First-principles data

When the reaction GeH4(g) + H* → GeH3* + H2(g) (exchange with a surface group; the molecule's Ge atom gives one of its own H atoms to the leaving group, and takes the surface's) at a surface Si atom on hydrogen-covered silicon (110) surface (in-plane supercell area 1.25 nm²) is calculated with r2SCAN+rVV10, the ZPE shift of the forward reaction barrier, from the adsorbed state is -0.12 eV, the ΔE_ZPE of the TS with respect to the separated reactants is -0.09 eV, the ΔZPE_ads before reaction is 0.03 eV and the ZPE(separated products) − ZPE(separated reactants) is -0.10 eV.
We ran r2SCAN+rVV10 on the reaction CH3* + H* → CH4(g) (recombinative desorption) at two neighbouring atoms of a step's edge (Si-CH3 and Si-H) on otherwise H-covered 4H-SiC(000-1) with bilayer steps (2.62 nm² cell) (remark: this method missed its lab check on barriers; a spin crossing wasn't calculated; a state with two lone dangling bonds may have a lower, spin-polarized form) and found that its activation energy Ea is 3.53 eV.
When a t-ZrO2 (101) slab in vacuum (P42/nmc, 5 cation layers) (indexing cell: 3.6 × 3.6 × 5.2 Å, surface substitution: 3 O by 2 N, substitutions per face: 1 per 45 Å² cell) is calculated with r2SCAN+rVV10 (remark: not checked against measurements; it may have no barrier to the lower form; only metastable), the avg. O bond length (O CN = 4, lower-E_vac side) is 2.18 Å and the mean Bader charge on O atoms coordinated by 4 cations on the lower-vacuum-level face is -1.35 e.
We ran ωB97M-V/C-PCM//B3LYP-D4 with no outer waters on the ligand-exchange equilibrium [Co(H2O)6]³⁺ + SO4²⁻ ⇄ [Co(SO4)(H2O)5]⁺ + H2O in aqueous medium (ligand, in any protonation state: sulfate) (remark: the same calculation in ωB97M-V/SMD missed its lab check) and found that its log₁₀ K_bind (25 °C) is 33.9.
We ran r2SCAN+rVV10 on the 180° domain wall on the (11-20) plane in wurtzite Al0.750Y0.250N (armchair inversion domain wall, one random 240-site supercell) (remark: not checked against measurements) and found that its domain wall energy per unit area is 236 mJ/m².
We ran HSE06-D3//r2SCAN+rVV10 on H2S adsorbed on bare α-Al2O3(0001) (coverage 0.73 per nm², reacted: split into SH (on Al) and H (on O), 1 S-H bond opened) (remark: not checked against measurements; other products may be lower) and found that its reactive adsorption energy from the gas (negative if exothermic) is -1.69 eV.
When F on O's site next to a vacancy of La in hexagonal La2O3 (space group P-3m1) (in its lowest form at each charge) is calculated with DD-r2SCAN (remark: the supercell may bias an open shell's anisotropy; not checked against measurements), the minimum principal component of the elastic dipole tensor, charge state -3, Fermi level at the valence band maximum (positive for expansion) is 4.4 eV, the second-largest principal value of the elastic dipole tensor Pij at q = -3 with the Fermi level at the valence band edge (positive sign for expansion) is 10.4 eV and the P1 in the -3 charge state for EF = Ev (elastic dipole principal values ordered P1 ≥ P2 ≥ P3, positive for dilatation of the crystal) is 10.4 eV.
We ran rev-vdW-DF2 on the SiCl2OCH(CH3)2–TiSi2(131) adsorption system (Strukturbericht C54 substrate, Si/Ti termination, Miller indices in the a < b < c setting) (remark: this method missed its lab check; some starts fell apart, so it may be short-lived) and found that its formation energy with respect to gaseous CH4, H2O, SiH4, HCl and H2 is -2.84 eV.
We ran HSE06 on r2SCAN geometries on heavily doped InGaZnO4 (R3m) in which 3.1×10²¹ cerium atoms per cm³ replace 25% of the indium atoms (layered Ga/Zn ordering, periodically repeated neutral impurities, r2SCAN lattice of the pure host crystal, spin-orbit coupling not included) (remark: not checked against measurements) and found that its conduction band velocity normalized to the undoped band's at the level one electron per dopant would reach (corrected for the dopant array's band folding) is 1.02, its conduction-band spectral weight after unfolding, at the energy one electron per impurity atom would reach is 90 %, its Ce-projected weight of the conduction band at the EF expected for one electron per dopant is 0.9 % and its fraction of the conduction band on the replaced host atom prior to doping, at the filling level for one electron per dopant is 5.7 %.
We ran transition-state theory on optB88-vdW//r2SCAN+rVV10 on H2 adsorbed on a full inhibitor layer of acetic acid (bound by AcOH → C2H3O2* + ½ H2; 7.6 per nm²) on bare (0001) face of ruthenium (1.57 nm² slab cell, gas phase at 10 Pa) (remark: r2SCAN+rVV10 missed its lab check on layers' densities and losses; includes a rearrangement of the surface) and found that its log₁₀ of the equilibrium fractional surface coverage of the undissociated molecule at 250 °C, reactions excluded is -12.0.
When the formation of Al(CH3CH(CH2)CH3)3Cl* and NiCl* from Al(CH3CH(CH2)CH3)3* and NiCl2* on the Al/Ni termination of NiAl(110) is calculated with harmonic transition-state theory on optB88-vdW//rev-vdW-DF2 (remark: the same calculation in rev-vdW-DF2 missed its lab check on barriers; DFT didn't follow the whole path), the log10 of the forward rate constant in site⁻¹ s⁻¹ at 200 °C and unit coverages is 6.6, the log10 of the forward rate constant in site⁻¹ s⁻¹ at 300 °C and unit coverages is 7.7, the log10 of the forward rate constant in site⁻¹ s⁻¹ at 400 °C and unit coverages is 8.4 and the log10 of the backward rate constant in site⁻¹ s⁻¹ at 300 °C and unit coverages is 8.8.
When YIr2Si2 (space group P4/nmm) (r²SCAN geometry) is calculated with HSE06 + Boltzmann transport with a constant relaxation time (remark: the same calculation in r2SCAN missed its lab check on Hall coefficients for a constant mean free path; so anisotropic that a polycrystal's value can lie far from the mean), the normal Hall coefficient at 295 K (low field along a, negative for n-type conduction) is 4.92 ×10⁻¹⁰ m³/C, the RH (ordinary, B → 0, B ∥ c, T = 295 K, negative if electron-like) is -1.41 ×10⁻¹⁰ m³/C and the direction-averaged ordinary low-field Hall coefficient RH at 295 K (negative for electrons) is 2.81 ×10⁻¹⁰ m³/C.